Computed values

| crystal | symmetry | case | theory | remark | result |
|---|---|---|---|---|---|
| monoclinic HfO2 | P21/c | C on O's site next to Nb on Hf's site, charge +2, at a 3-fold site of O, C1 symmetry | PBEsol at r²SCAN's lattice | - | d(C–O) at the defect 1.400 Å |
| clean Si-Co-Si trilayer-terminated CoSi<sub>2</sub>(111) | - | C atom (in CO; bonded to O, and to Co of the surface) of reacted Mo(CO)6 (split into C5MoO5 (on Co and Si) and CO (on Co)), adsorbed at an areal density of 0.91/nm² | r²SCAN+rVV10 | other products may be lower | C–O bond length 1.15 Å; adsorbate–surface C–Co bond length 1.73 Å; Δz above the uppermost heavy atom of the adsorbate-free surface 1.4 Å |
| quartz (silica) | P3<sub>2</sub>21 | As<sub>Si</sub>–C<sub>O</sub> center, defect charge 0, C1 point symmetry | RPBE at r²SCAN's lattice | - | d(C–O) at the defect 1.364 Å |
| p(2×2)-O/Ir(111) (0.25 ML, fcc hollow) | - | C atom (bonded to O and Mo; one of 4 alike) of intact adsorbed Mo(CO)6, adsorbed at an areal density of 0.98/nm² | r²SCAN+rVV10 | partly dissociated, with a bond stretched by over 18%; at best metastable, as a reacted form is lower; a bond of the surface opens | C–O bond length 1.14 Å; C–Mo bond length 2.05 Å; Δz above the uppermost heavy atom of the adsorbate-free surface 3.7 Å |
| bare (110)-oriented molybdenum surface | - | C atom (in CO; bonded to O, and to 3 Mo of the surface) of reacted COS (split into CO (on Mo) and S (on Mo)), adsorbed at an areal density of 0.89/nm² | r²SCAN+rVV10 | other products may be lower | C–O bond length 1.24 Å; distance from C to the nearest surface Mo atom 1.99 Å; d<sub>max</sub>(C–Mo_surf) 2.70 Å; Δz above the uppermost heavy atom of the adsorbate-free surface 1.5 Å |
| hydroxylated alpha-phase Al<sub>2</sub>O<sub>3</sub> (0001) with 15.3 × 10¹⁴ bridging OH groups per cm² | - | C atom (in C5HF6O2, which has no bond to the surface; bonded to O and 2 C; one of 2 alike) of reacted hexafluoroacetylacetone (enol) (split into C5HF6O2 (with no bond to the surface) and H (on O)), adsorbed at an areal density of 0.73/nm² | r²SCAN+rVV10 | other products may be lower | C–O bond length 1.24 Å; shortest C–C bond length 1.41 Å; maximum C–C bond length 1.55 Å; Δz above the uppermost heavy atom of the adsorbate-free surface 3.2 Å |
| gaseous (hexafluoroacetylacetonato)(vinyltrimethylsilane)copper (Cu(hfac)(vtms)) | - | C atom (bonded to O and 2 C; one of 2 alike), isolated-molecule calculation | r²SCAN+rVV10 | - | C–O bond length 1.26 Å; shortest C–C bond length 1.40 Å; maximum C–C bond length 1.54 Å |
| NiSi(010) (clean surface, Pnma indexing, b = shortest axis) | - | C atom (bonded to O and Mo; one of 4 alike) of intact adsorbed Mo(CO)6, adsorbed at an areal density of 0.89/nm² | r²SCAN+rVV10 | the thin slab distorts; the surface is metastable, as it has a lower form; at best metastable, as a reacted form is lower; a bond of the surface opens | C–O bond length 1.14 Å; C–Mo bond length 2.05 Å; Δz above the uppermost heavy atom of the adsorbate-free surface 2.9 Å |
| bare (111)-oriented rhodium surface | - | C atom (bonded to O and 2 C, and to Rh of the surface) of intact adsorbed acetone, adsorbed at an areal density of 1.01/nm² | r²SCAN+rVV10 | - | C–O bond length 1.39 Å; internuclear distance of the carbon-carbon bond 1.51 Å; adsorbate–surface C–Rh bond length 2.09 Å; Δz above the uppermost heavy atom of the adsorbate-free surface 2.0 Å |
| hydroxylated monoclinic ZrO2(-111), with 4.5 bridging OH per nm² | - | C atom (bonded to O and 2 C, and to O of the surface) of intact adsorbed hexafluoroacetylacetone (enol), coverage 0.75 per nm² | r²SCAN+rVV10 | at best metastable, as a reacted form is lower; a bond of the surface opens | C–O bond length 1.36 Å; shortest C–C bond length 1.50 Å; maximum C–C bond length 1.55 Å; adsorbate–surface C–O bond length 1.47 Å; Δz above the uppermost heavy atom of the adsorbate-free surface 1.3 Å |
| clean (100)-oriented TiN surface | - | C atom (bonded to O and Co, and to Ti of the surface) of intact adsorbed CoCp(CO)2, adsorbed at an areal density of 0.86/nm² | r²SCAN+rVV10 | partly dissociated, with a bond stretched by over 18% | C–O bond length 1.17 Å; C–Co bond length 1.75 Å; adsorbate–surface C–Ti bond length 2.51 Å; Δz above the uppermost heavy atom of the adsorbate-free surface 2.3 Å |
| bare (110)-oriented tungsten surface | - | C atom (in CO; bonded to O, and to 3 W of the surface) of reacted W(CO)6 (split into C5O5W (on W) and CO (on W)), adsorbed at an areal density of 0.88/nm² | r²SCAN+rVV10 | other products may be lower | C–O bond length 1.26 Å; distance from C to the nearest surface W atom 1.95 Å; d<sub>max</sub>(C–W_surf) 2.37 Å; Δz above the uppermost heavy atom of the adsorbate-free surface 1.4 Å |